Cu2AsCl (P-6m2), at a pressure of 8 GPa by LDA -> electronic density of states near the Fermi level (within about 0.4 eV) 0.269 states/eV per atom